First-principles data

Q: What does a mean-field microkinetic model on optB88-vdW//rev-vdW-DF2 (worse than guessing on published processes) give for thermal ALD Rh on Rh(211), pulse sequence [RhCl(PF3)2]2 → NH3 (doses: 10 Pa for 2 s then 100 Pa for 10 s, with 5 s purges) (remark: this model missed its lab check; every site acts as a step edge in the model; near this end, growth may be false, as it's under a layer whose volatility is assumed)?
A: The minimum temperature of the ALD window, scanned from 50 to 400 °C is 75 °C.

Task: estimate the a mean-field microkinetic model on r²SCAN+rVV10//rev-vdW-DF2 (worse than guessing on published processes) result for thermal ALD of Ru on Ru(0001) from Ru(PhEt)(chd), then chd (doses: 10 Pa for 2 s then 100 Pa for 10 s, with 5 s purges, PhEt: ethylbenzene, chd: 1,3-cyclohexadiene) (remark: this model missed its lab check; the model has no sink for the precursor's carbon, so any that stays limits growth).
Answer: minimum temperature of the ALD window, scanned from 50 to 400 °C 75 °C

Task: estimate the a mean-field microkinetic model on RPBE//rev-vdW-DF2 (worse than guessing on published processes) result for thermal ALD of iridium on Ir(111) with IrH(CO)4 as the precursor, followed by HI and then H2 (doses: 10 Pa for 2 s then 100 Pa for 10 s then 100 Pa for 10 s, with 5 s purges) (remark: this model missed its lab check; the model has no sink for the precursor's carbon, so any that stays limits growth).
Answer: minimum temperature of the ALD window, scanned from 50 to 400 °C 50 °C